diamond cubic Si (space group Fd-3m), B on Si's site, charge -1, no free-carrier scattering, 1e20 defects/cm³
functional: r2SCAN + T-matrix and Boltzmann transport
remark: this method missed its lab check on dopants that give free carriers
⟨τph-def⁻¹⟩ at 1 THz: 0.014 ns⁻¹
⟨τph-def⁻¹⟩ at 1.5 THz: 0.078 ns⁻¹
⟨τph-def⁻¹⟩ at 2 THz: 0.28 ns⁻¹
⟨τph-def⁻¹⟩ at 3 THz: 2.3 ns⁻¹
⟨τph-def⁻¹⟩ at 4 THz: 18 ns⁻¹
⟨τph-def⁻¹⟩ at 6 THz: 75 ns⁻¹

rutile SnO2 (space group P42/mnm), Ge on Sn's site, neutral, 1e20 defects/cm³
functional: r2SCAN + T-matrix and Boltzmann transport
remark: this method missed its lab check
⟨τph-def⁻¹⟩ at 1.5 THz: 0.31 ns⁻¹
⟨τph-def⁻¹⟩ at 2 THz: 1.0 ns⁻¹
⟨τph-def⁻¹⟩ at 3 THz: 7.0 ns⁻¹
⟨τph-def⁻¹⟩ at 4 THz: 28 ns⁻¹
⟨τph-def⁻¹⟩ at 6 THz: 41 ns⁻¹
⟨τph-def⁻¹⟩ at 8 THz: 71 ns⁻¹

β-trisilicon tetranitride, Fe_i defect, defect charge +1, spin moment 3 μB, concentration 1·10²⁰ cm⁻³, neglecting scattering by free electrons and holes
functional: PBEsol (partly with r2SCAN force constants) + T-matrix and Boltzmann transport
remark: the same calculation in r2SCAN missed its lab check on dopants that give free carriers; the defect's scattering is probably a little low; leaves out scattering by the defect's spin or reorientation; this method makes the pure crystal's conductivity far too high
⟨τph-def⁻¹⟩ at 2 THz: 1.1 ns⁻¹
⟨τph-def⁻¹⟩ at 3 THz: 15 ns⁻¹
⟨τph-def⁻¹⟩ at 4 THz: 150 ns⁻¹
⟨τph-def⁻¹⟩ at 6 THz: 11 ns⁻¹
⟨τph-def⁻¹⟩ at 8 THz: 29 ns⁻¹
⟨τph-def⁻¹⟩ at 12 THz: 34 ns⁻¹

zinc-blende GaP (space group F-43m), B on P's site, charge -2, no free-carrier scattering, 1e20 defects/cm³
functional: r2SCAN + T-matrix and Boltzmann transport
remark: this method missed its lab check on dopants that give free carriers; the defect's scattering is probably a little low
⟨τph-def⁻¹⟩ at 0.5 THz: 0.0014 ns⁻¹
⟨τph-def⁻¹⟩ at 1 THz: 0.028 ns⁻¹
⟨τph-def⁻¹⟩ at 1.5 THz: 0.14 ns⁻¹
⟨τph-def⁻¹⟩ at 2 THz: 0.76 ns⁻¹
⟨τph-def⁻¹⟩ at 3 THz: 23 ns⁻¹

3C-carborundum (space group F-43m, No. 216), Ti_C defect, 1×10²⁰ cm⁻³ defects in the +2 charge state, Ti displaced on relaxation into an interstitial–vacancy-like pair, without phonon–carrier scattering
functional: HSE06 (partly with r2SCAN force constants) + T-matrix and Boltzmann transport
remark: the same calculation in r2SCAN missed its lab check on dopants that give free carriers; the defect's scattering is probably a little low; from a small supercell, whose images affect the defect strongly
⟨τph-def⁻¹⟩ at 2 THz: 0.55 ns⁻¹
⟨τph-def⁻¹⟩ at 3 THz: 3.6 ns⁻¹
⟨τph-def⁻¹⟩ at 4 THz: 19 ns⁻¹
⟨τph-def⁻¹⟩ at 6 THz: 240 ns⁻¹
⟨τph-def⁻¹⟩ at 8 THz: 260 ns⁻¹
⟨τph-def⁻¹⟩ at 12 THz: 210 ns⁻¹

alpha-aluminium oxide (space group R-3c, No. 167), H_O defect, N_defect = 1e20 cm^-3, charge state +1, free-carrier scattering omitted
functional: HSE06 (partly with r2SCAN force constants) + T-matrix and Boltzmann transport
remark: the same calculation in r2SCAN missed its lab check on dopants that give free carriers; the defect's scattering is probably a little low
⟨τph-def⁻¹⟩ at 2 THz: 0.30 ns⁻¹
⟨τph-def⁻¹⟩ at 3 THz: 1.6 ns⁻¹
⟨τph-def⁻¹⟩ at 4 THz: 5.2 ns⁻¹
⟨τph-def⁻¹⟩ at 6 THz: 30 ns⁻¹
⟨τph-def⁻¹⟩ at 8 THz: 64 ns⁻¹
⟨τph-def⁻¹⟩ at 12 THz: 92 ns⁻¹

gallium(III) nitride, Pt_Ga defect, charge state 0, 3 unpaired spins, defect concentration 1e20 cm⁻³
functional: PBEsol (partly with r2SCAN force constants) + T-matrix and Boltzmann transport
remark: the same calculation in r2SCAN missed its lab check; leaves out scattering by the defect's spin or reorientation
⟨τph-def⁻¹⟩ at 1 THz: 0.44 ns⁻¹
⟨τph-def⁻¹⟩ at 1.5 THz: 10 ns⁻¹
⟨τph-def⁻¹⟩ at 2 THz: 310 ns⁻¹
⟨τph-def⁻¹⟩ at 3 THz: 29 ns⁻¹
⟨τph-def⁻¹⟩ at 4 THz: 35 ns⁻¹
⟨τph-def⁻¹⟩ at 6 THz: 54 ns⁻¹

IGZO (space group R3m, No. 160), Sc_In defect, ordered cell, neutral defect density 1e20 cm⁻³
functional: r2SCAN + T-matrix and Boltzmann transport
remark: this method missed its lab check; the real, disordered material conducts heat much less well
⟨τph-def⁻¹⟩ at 0.5 THz: 0.0059 ns⁻¹
⟨τph-def⁻¹⟩ at 1 THz: 0.091 ns⁻¹
⟨τph-def⁻¹⟩ at 1.5 THz: 0.50 ns⁻¹
⟨τph-def⁻¹⟩ at 2 THz: 1.3 ns⁻¹
⟨τph-def⁻¹⟩ at 3 THz: 21 ns⁻¹
⟨τph-def⁻¹⟩ at 4 THz: 16 ns⁻¹

magnesia, Sr_Mg defect, neutral, defect concentration 1 × 10²⁰ cm⁻³
functional: HSE06 (partly with r2SCAN force constants) + T-matrix and Boltzmann transport
remark: the same calculation in r2SCAN missed its lab check
⟨τph-def⁻¹⟩ at 2 THz: 0.85 ns⁻¹
⟨τph-def⁻¹⟩ at 3 THz: 5.6 ns⁻¹
⟨τph-def⁻¹⟩ at 4 THz: 43 ns⁻¹
⟨τph-def⁻¹⟩ at 6 THz: 140 ns⁻¹
⟨τph-def⁻¹⟩ at 8 THz: 97 ns⁻¹
⟨τph-def⁻¹⟩ at 12 THz: 190 ns⁻¹

monoclinic gallia, Ni_Ga defect, octahedral Ga site, charge -1, 2 unpaired electrons, no free-carrier scattering, 1e20 defects/cm³
functional: HSE06 (partly with r2SCAN force constants) + T-matrix and Boltzmann transport
remark: the same calculation in r2SCAN missed its lab check on dopants that give free carriers; the defect's scattering is probably a little low; leaves out scattering by the defect's spin or reorientation; the longest shear waves are probably too slow
⟨τph-def⁻¹⟩ at 1 THz: 0.041 ns⁻¹

zinc-blende boron monophosphide (space group F-43m, No. 216), Ge_P defect, N_defect = 1e20 cm^-3, charge state -1, free-carrier scattering omitted
functional: r2SCAN + T-matrix and Boltzmann transport
remark: this method missed its lab check on dopants that give free carriers
⟨τph-def⁻¹⟩ at 1.5 THz: 0.072 ns⁻¹
⟨τph-def⁻¹⟩ at 2 THz: 0.25 ns⁻¹
⟨τph-def⁻¹⟩ at 3 THz: 1.8 ns⁻¹
⟨τph-def⁻¹⟩ at 4 THz: 11 ns⁻¹
⟨τph-def⁻¹⟩ at 6 THz: 230 ns⁻¹
⟨τph-def⁻¹⟩ at 8 THz: 91 ns⁻¹

indium(III) arsenide, O_As defect, N_defect = 1e20 cm^-3, charge state +1, free-carrier scattering omitted
functional: HSE06 (partly with r2SCAN force constants) + T-matrix and Boltzmann transport
remark: the same calculation in r2SCAN missed its lab check on dopants that give free carriers; the defect's scattering is probably a little low
⟨τph-def⁻¹⟩ at 0.5 THz: 0.83 ns⁻¹
⟨τph-def⁻¹⟩ at 1 THz: 82 ns⁻¹
⟨τph-def⁻¹⟩ at 1.5 THz: 42 ns⁻¹
⟨τph-def⁻¹⟩ at 2 THz: 73 ns⁻¹

cubic boron monoarsenide, Mo_B defect, defect charge +1, spin moment 2 μB, concentration 1·10²⁰ cm⁻³, neglecting scattering by free electrons and holes
functional: PBEsol (partly with r2SCAN force constants) + T-matrix and Boltzmann transport
remark: the same calculation in r2SCAN missed its lab check on dopants that give free carriers; leaves out scattering by the defect's spin or reorientation; from a small supercell, whose images affect the defect strongly
⟨τph-def⁻¹⟩ at 1.5 THz: 2.7 ns⁻¹
⟨τph-def⁻¹⟩ at 2 THz: 66 ns⁻¹
⟨τph-def⁻¹⟩ at 3 THz: 49 ns⁻¹
⟨τph-def⁻¹⟩ at 4 THz: 130 ns⁻¹
⟨τph-def⁻¹⟩ at 6 THz: 74 ns⁻¹
⟨τph-def⁻¹⟩ at 8 THz: 45 ns⁻¹

zinc(II) oxide, Al_Zn defect, N_defect = 1e20 cm^-3, charge state +1, free-carrier scattering omitted
functional: PBEsol (partly with r2SCAN force constants) + T-matrix and Boltzmann transport
remark: the same calculation in r2SCAN missed its lab check on dopants that give free carriers; the defect's scattering is probably a little low; the longest shear waves are probably too slow
⟨τph-def⁻¹⟩ at 0.5 THz: 0.021 ns⁻¹
⟨τph-def⁻¹⟩ at 1 THz: 0.28 ns⁻¹

carbon (space group Fd-3m, No. 227), Sb_C defect, neutral charge state, 1 unpaired electron, defect concentration 1 × 10²⁰ cm⁻³
functional: HSE06 (partly with r2SCAN force constants) + T-matrix and Boltzmann transport
remark: the same calculation in r2SCAN missed its lab check; leaves out scattering by the defect's spin or reorientation; rough, as its electronic state depends on the k-points; the force constants are rough
⟨τph-def⁻¹⟩ at 4 THz: 14 ns⁻¹
⟨τph-def⁻¹⟩ at 6 THz: 910 ns⁻¹
⟨τph-def⁻¹⟩ at 8 THz: 140 ns⁻¹
⟨τph-def⁻¹⟩ at 12 THz: 86 ns⁻¹
⟨τph-def⁻¹⟩ at 16 THz: 160 ns⁻¹
⟨τph-def⁻¹⟩ at 24 THz: 140 ns⁻¹

indium(III) phosphide, Ag_In defect, N_defect = 1e20 cm^-3, charge state -2, free-carrier scattering omitted
functional: r2SCAN + T-matrix and Boltzmann transport
remark: this method missed its lab check on dopants that give free carriers; the defect's scattering is probably a little low; the change in the bonds probably reaches beyond the atoms calculated
⟨τph-def⁻¹⟩ at 0.5 THz: 0.029 ns⁻¹
⟨τph-def⁻¹⟩ at 1 THz: 0.83 ns⁻¹
⟨τph-def⁻¹⟩ at 1.5 THz: 24 ns⁻¹
⟨τph-def⁻¹⟩ at 2 THz: 46 ns⁻¹
⟨τph-def⁻¹⟩ at 3 THz: 38 ns⁻¹